DFT results

| Formula | Case | Method | Frozen-host frequency of the lowest-lying of the three vibrational modes of the sulfur atom [cm-1] | ν_mid(S) (middle of 3 modes, fixed host) [cm-1] | Highest of the three vibrational frequencies of S (host atoms fixed) [cm-1] |
|---|---|---|---|---|---|
| atomic S on the Si/Ti-terminated TiSi(210) surface | axes b < c < a, 1.0 S atoms/nm², most stable site | rev-vdW-DF2 | 183 | 207 | 334 |